In_Ti in a-Ti38B25N37, mean over sites | RPBE on r2SCAN geometries (remark: not checked against measurements; a learned potential made the glass; only 1 site gave a value; sites were chosen for an easy hop of the host's atom) | E_bind to an adjacent Ti vacancy (> 0 for attraction) -0.04 eV | difference in vacancy-mediated diffusion activation energy from Ti self-diffusion, taken as barrier difference less vacancy binding energy -1.30 eV
anatase TiO2 (I41/amd), Cr on Ti's site, charge +1, spin 1/2, about Cs symmetry, nucleus: Cr with 6 O at 1.63 to 2.07 Å, part of the defect and with the most spin | PBEsol on HSE06 geometries (remark: not checked against measurements) | nuclear quadrupole coupling e²qQ/h of ⁵³Cr -7.79 MHz
cubic lithium fluoride (Fm-3m), in shear on (111) along [11-2], other stresses relaxed | r2SCAN (remark: past the first instability in r2SCAN) | lowest Christoffel eigenvalue ρv² over all propagation directions at 21% shear strain 12.7 GPa | lowest Christoffel eigenvalue ρv² over all propagation directions at 35% shear strain -5.7 GPa
amorphous indium zinc oxide with an atomic In:Zn ratio of 2:1, O atom (bonded to 3 In and 1 Zn; 3.61 Å from the defect) at an O vacancy (charge 0; the missing O was bonded to 3 In; nearest metals In at 1.3 Å, In at 1.7 Å, In at 3.4 Å, Zn at 3.5 Å and In at 3.5 Å) | HSE06 on r2SCAN geometries (remark: such values missed their lab check; a learned potential made the glass; the structure isn't a minimum in HSE06; it may ionize in a larger cell; includes a lasting rearrangement of the glass) | nuclear quadrupole coupling constant C_Q of ¹⁷O -2.62 MHz
cubic carborundum (F-43m), O_C at the (111) intrinsic stacking fault, charge 0 | r2SCAN (VASP) (remark: the charge may not stay on the guest) | Q_Bader(O), site nearest the fault plane -1.7 e | distance from O on the site closest to the fault plane to its nearest Si neighbor 1.861 angstrom | O off-site displacement (site nearest the fault plane) 0.28 angstrom | oxygen Bader net charge away from the fault (bulk-like site) -1.7 e | minimum O–Si distance far from the fault plane 1.882 angstrom | distance of the O atom from its ideal site in the bulk-like region far from the fault 0.27 angstrom
SiHMe3 adsorbed on Si(111), with one Cl on each top Si atom, coverage 0.87 per nm², intact | r2SCAN+rVV10 | shortest non-bonded adsorbate H to surface Cl distance 2.93 angstrom
amorphous In-Ga oxide (In:Ga = 2:1), O atom (bonded to 2 In and 1 Ga; to 3 In and 1 Ga without the defect; 1.57 Å from the defect) at an O vacancy holding two H (charge +2; as one H on metal and a hydroxyl; the missing O was bonded to 2 In and 2 Ga; nearest metals Ga at 1.8 Å, Ga at 1.9 Å, In at 2.7 Å, In at 3.2 Å and Ga at 3.5 Å) | r2SCAN (remark: such values missed their lab check; a learned potential made the glass; includes a lasting rearrangement of the glass) | nuclear quadrupole coupling constant C_Q of ¹⁷O 3.28 MHz | asymmetry parameter η of the electric field gradient tensor 0.49
short-circuited Mo(110)/Pca2_1-Hf0.5Zr0.5O2(001)/Mo(110) heterostructure, 8 cation planes thick, ordered alloy, bcc Mo strained to fit the film, abrupt single-domain model, polarization counted from cubic fluorite, with Mo in place of all the outermost cations and 1 O added for each outermost cation at its top interface, polarized toward the top interface | TASK on r2SCAN+rVV10 geometries (remark: not checked against measurements) | top-interface CBO shift from the stoichiometric-interface value 1.01 eV
hydroxylated rutile SnO2(110) with 4.7 terminal and 4.7 bridging OH per nm², surface Sn atom (bonded to 5 O, and to N of the adsorbate; 1.9 Å below the adsorbate-free surface's top heavy atom) beside the adsorbed product of the step OH* + N2H4 → NHNH2* + H2O, coverage 0.78 per nm² | r2SCAN on r2SCAN+rVV10 geometries (remark: the product may have lower forms) | Q_Bader of Sn (ground state) 2.48 e | Bader charge on Sn in the core-hole state, including the charge of the hole 2.78 e
zircon (ZrSiO4), complex of a P substitutional on Si and a F substitutional on O, charge -1, spin 1/2, about C1 symmetry, nucleus: O with 1 Si at 1.62 Å and 2 Zr at 2.21 to 2.24 Å, 5.65 Å from the atom with the most spin | HSE06 (remark: this charge is never the stable one; the sign means little, as η is near 1) | eQV_zz/h at the ¹⁷O nucleus -2.85 MHz | η_Q 0.94
fluorinated (001) surface of monoclinic HfO2 with a bridging F coverage of 7.6 nm⁻², surface Hf atom (bonded to 4 O and 2 F, and to O of the adsorbate; 1.0 Å below the adsorbate-free surface's top heavy atom) beside reacted hexafluoroacetylacetone (enol) (split into C5HF6O2 (on Hf) and H (on O)), coverage 0.95 per nm² | r2SCAN+rVV10 (remark: one of several forms of this termination; the surface is metastable, as it has a lower form; other products may be lower) | d_min(Hf–O) 1.94 angstrom | longest Hf–O bond length 2.31 angstrom | d_min(Hf–F) 2.10 angstrom | longest Hf–F bond length 2.17 angstrom | r(Hf_surf–O_ads) 2.16 angstrom
rhombohedral lithium metatantalate (R3c), brittle cleavage parallel to the (11-20) crystallographic plane, LiNbO3-type structure, a corrugated cut whose sides interlock by 0.72 Å, with O outermost on both sides | PBEsol on rescaled r2SCAN geometries (remark: not checked against measurements) | rigid decohesion energy (sum over both surfaces, no relaxation) 4.77 J/m² | σ_max of the rigid traction–separation curve (estimated at the r²SCAN peak position) 32.5 GPa
H3PO4-assisted hydrolysis of the B-O bond in BF2-OSi(OH)3 (a borosilicate glass cluster model) in aqueous solution, 3 further explicit waters, etchant at 1 mol/L, associative path | PBE0-D3(BJ)/SMD//B3LYP-D4 (remark: this method missed its lab check; the change with temperature is unreliable; a deeper minimum may come first, from which it would be higher) | log10 k (Eyring, per bond, k in s⁻¹, 80 °C, 1 M etchant) 5.9 | log10 k (Eyring, per bond, k in s⁻¹, 160 °C, 1 M etchant) 7.4
Rh(100) slab, initially bare, with F surface coverage of 13.9 atoms per square nanometre, reaction F(g) → F(surface), 1.15 nm² cell | rev-vdW-DF2//r2SCAN+rVV10 (remark: r2SCAN+rVV10 missed its lab check) | ΔE_r averaged over coverage from 0 to this value -3.66 eV
MoF6* → MoF5* + F* on Si-terminated tetragonal MoSi2(112) with 7.3 F/nm² preadsorbed, 1.24 nm² cell | RPBE//rev-vdW-DF2 (remark: the surface itself rearranges; the layer rearranges into a higher form than its reference, and a lower one may exist; may include a further rebuilding of the surface; the saddle is mainly another motion than the bond's breaking) | E_TS − E_IS, with the adsorbed reactant as initial state 0.66 eV
zinc-blende gallium monoarsenide (F-43m), Nb substitutional on Ga, in its lowest form at each charge | DD-r2SCAN | charge-state +1 relaxation volume, Fermi level pinned to the valence band edge 9.5 Å³ | relaxation volume in charge state +1 with the Fermi level at the conduction band minimum 27.8 Å³ | (dE_f/dε_∥)_min over orientations, (001) biaxial strain, tension positive, q = +1, E_F = E_VBM -61 meV/% | maximum dE_f/dε over defect orientations for biaxial tensile strain in the (001) plane, q = +1, E_F at the VBM -32 meV/% | strain derivative of the defect formation energy for uniaxial stress along [110] (tensile strain positive), charge state +1, E_F at the VBM, minimum over defect orientations -30 meV/% | max ∂E_form/∂ε for [110] uniaxial stress, tension positive, maximum taken over orientations, charge state q = +1, ε_F = VBM -16 meV/%
amorphous indium zinc oxide with an atomic In:Zn ratio of 5:1, O atom (bonded to 4 In and 1 Zn; 3.52 Å from the defect) at an O vacancy holding two H (charge 0; as two H on metals; the missing O was bonded to 2 In and 1 Zn; nearest metals Zn at 1.9 Å, In at 2.2 Å, In at 2.4 Å, Zn at 3.2 Å and In at 3.4 Å) | LAK on r2SCAN geometries (remark: such values missed their lab check; a learned potential made the glass; the structure isn't a minimum in HSE06) | nuclear quadrupole coupling constant C_Q of ¹⁷O -1.74 MHz
B1 magnesium monoxide, complex of H in an interstitial position and an Al substitutional on Mg, charge +1, spin 1/2, about Cs symmetry, nucleus: Al with 6 O at 1.89 to 1.99 Å, part of the defect, 3.5 Å from the atom with the most spin | r2SCAN on HSE06 geometries (remark: this charge is never the stable one; the isotropic part lacks core polarization) | isotropic hyperfine parameter a for ²⁷Al 10.2 MHz | ²⁷Al anisotropic hyperfine constant b (A∥ = a + 2b) 1.06 MHz
Ca adatom on free-standing 1L 1H-WS2 with one top-face S atom exchanged for O | HSE06+rVV10 on r2SCAN+rVV10 geometries (remark: the same calculation in r2SCAN+rVV10 missed its lab check) | binding strength at the deepest site, measured from the isolated atom (positive if bound) 1.69 eV | E_TS (through-sheet penetration, free atom = 0) 5.34 eV | energy relative to an adatom on the pristine sheet at its deepest site -0.73 eV | energy relative to an adatom on the pristine sheet at the transition state for passing through 6.30 eV
Ba-substituted polar orthorhombic Hf0.5Zr0.5O2 with Ba on 3.12% of cation sites and 1.56% of the O sites vacant to compensate it, (111) film at -1% biaxial strain, one quasi-random Zr16Hf15BaO63 cell, uniform polarization reversal with the polar and spacer layers swapping roles | r2SCAN+rVV10 (remark: not checked against measurements) | ΔE_sw (switching barrier) 65.1 meV per formula unit | total energy change on polarization reversal with the dopant configuration frozen 35.5 meV per formula unit | P_sp (half the switching charge along c) 50.8 μC/cm2 | out-of-plane spontaneous polarisation 29.9 μC/cm2
wurtzite GaN (P63mc), Li on Ga's site next to S on N's site, net spin 1 μB at charge 0 and 0 μB at charge -1 | r2SCAN (remark: such barriers missed their lab check, and real ones can be far lower) | classical e⁻ capture barrier (CCD curve crossing, q_initial = 0) 0.74 eV
orthorhombic Hf0.5Zr0.5O2(100) on amorphous SiO2, Zr atom (bonded to 6 O at 2.09 to 2.29 Å; 2.1 Å from the defect's centre; 4.1 Å into the orthorhombic Hf0.5Zr0.5O2 from the interface) at an O vacancy (charge 0; 3.0 Å into the orthorhombic Hf0.5Zr0.5O2 from the interface) in a stack | HSE06 (remark: one small model of the interface; the alloy is an ordered stand-in) | zirconium partial atomic charge (IAO scheme, ground state) 1.40 e
an SnS-type monolayer of Pb2SeTe (Pb and Se above, Pb and Te below), in a form with no polar shift, on the polar form's lattice | r2SCAN (remark: not checked against measurements) | E − E_polar 22.18 meV per 4-atom cell
a free-standing (111) film of 6 cation layers cut from cubic (fluorite, Fm-3m) CeO2, 1×2 cell, bare, doped with 2 Y for Ce and 1 O vacancy per 102 Å² cell, dopants in the middle layers | r2SCAN+rVV10 (remark: not checked against measurements) | ECN_av(Y) 6.95 | average Y bond length 2.311 angstrom | average atoms-in-molecules (AIM) charge on yttrium 2.23 e | distance between the two closest Y atoms 4.08 angstrom | nearest oxygen vacancy–yttrium distance 2.50 angstrom | mean bond-vector change far from the dopant atoms 0.02 angstrom